N on O's site in amorphous In-Ga-Zn oxide (In:Ga:Zn = 4:1:1), charge 0, with N bonded to In at 2.14 Å, In at 2.17 Å, In at 2.19 Å
functional: r2SCAN
remark: a learned potential made the glass
AIM charge q(N) of that atom: -1.09 e